Simulation summary

Ba₂CaO₂I₂ (space group #139) was studied in r2SCAN+rVV10, where its energy above hull equals 70 meV/atom, its cohesive energy equals 4.84 eV/atom, its density equals 5.32 g/cm³ and its formation energy with spin-orbit coupling equals -2.649 eV/atom.

SrAg2Al (space group P63/mmc) was studied in DFT (r2SCAN), where its reflectance (450 nm) equals 62 %, its reflectance (550 nm) equals 59 %, its reflectance (633 nm) equals 58 % and its reflectance (650 nm) equals 59 %.

Within DFT (r2SCAN), AgWO₄ (space group #13) is found to have an electron density of states mass of 2.9 m_e, an effective density of conduction states at 300 K of 1.2e+20 per cm³, a distance to the next conduction band of its spin of 0.00 eV, a hole mass of 2.2 m_e, a hole density of states mass of 5.8 m_e and an effective density of valence states at 300 K of 3.5e+20 per cm³.

Ir₂SnSi₂ (space group #139) was studied in DFT (r2SCAN), where its width of hyperbolic range equals 0.00 eV and its mean interband ε2 from 800 to 2500 nm equals 41.

Within DFT (r2SCAN), HfPd8Zn2 (space group C2/m) is found to have a formation energy of -0.54 eV/atom.

La₄IrPt (space group #12) was studied in DFT (r2SCAN), where its mean Bader basin volume (La) equals 29.3 Å³, its mean Bader basin volume (Ir) equals 37.1 Å³ and its mean Bader basin volume (Pt) equals 37.7 Å³.

Within DFT (r2SCAN), K2Sn2Ge2O7 (space group P-3m1) is found to have an electrons per atom (filled shells, Ge 4s) of 0.5, a band centre from the valence band top (filled shells, Ge 4s) of -8.10 eV, an electrons per atom (filled shells, Ge 4p) of 1.0, a band centre from the valence band top (filled shells, Ge 4p) of -4.91 eV, an electrons per atom (filled shells, O 2p) of 5.1 and a band centre from the valence band top (filled shells, O 2p) of -3.22 eV.

BaPr₂CuO₅ (space group #127) was studied in r2SCAN+U, where its electrons per atom (filled shells, Ba 5p) equals 5.9, its band centre from the valence band top (filled shells, Ba 5p) equals -11.69 eV, its electrons per atom (filled shells, Pr 5d) equals 1.3, its band centre from the valence band top (filled shells, Pr 5d) equals -2.77 eV, its electrons per atom (filled shells, Cu 3d) equals 9.2 and its band centre from the valence band top (filled shells, Cu 3d) equals -4.05 eV.